Simulation summary

Formula; System; Functional; Remark; Initial-state Ga 1s core-level binding energy shift relative to the Ga average in the defect-free film [eV]; Ga 1s BE shift (initial state only, same atom, defective minus pristine) [eV]
amorphous In-Ga-O with In:Ga = 1:2; "Ga atom (neighbours O at 1.82, 1.84, 1.85 and 1.87 Å; nearest metal Ga at 3.01 Å; 2.05 Å from the defect) at an O vacancy (charge +2; the missing O was bonded to 1 In and 2 Ga; nearest metals Ga at 2.0 Å, Ga at 2.1 Å, In at 2.2 Å, Ga at 3.3 Å and Ga at 3.5 Å)"; r2SCAN; "not checked against measurements; a learned potential made the glass; without the cell's charged background, about 0.2 eV higher per unit of positive charge; with the core hole its sign may differ"; 0.41; 0.87